Calculated properties

tetragonal ZnMgO₂ [#115], under 4 GPa pressure by GGA-PBEsol => lowest optical phonon frequency at Γ (imaginary shown as negative) 178.7 cm⁻¹, average ε∞ 3.761, directionally averaged long-wavelength refractive index 1.939
tetragonal ZrHfSe₄ [#115], under 1 GPa pressure by GGA-PBEsol => lowest optical phonon frequency at Γ (imaginary shown as negative) -44.94 cm⁻¹
tetragonal NiPtMn₆N₂ [#123] by r²SCAN => lowest optical phonon frequency at Γ (imaginary shown as negative) -164.0 cm⁻¹
hexagonal Sn₃Hf₃N₈ [#174] by GGA-PBE => lowest optical phonon frequency at Γ (imaginary shown as negative) 52.45 cm⁻¹